Simulation summary

Task: estimate the rev-vdW-DF2 result for the step Mo((CH3)3CN)2(N(CH3)2)2* ⟶ Mo((CH3)3CN)2(CH3NCH2)(N(CH3)2)* + H* over Mo(110) bearing 5.7 × 10¹⁴ CH3 cm⁻² (periodic surface cell of 1.75 square nanometres) (remark: this method missed its lab check on clean surfaces' barriers; getting through the layer probably has a higher barrier; it binds differently on the clean surface).
Answer: transition-state energy relative to that on the clean surface, both referenced to the gas phase 4.37 eV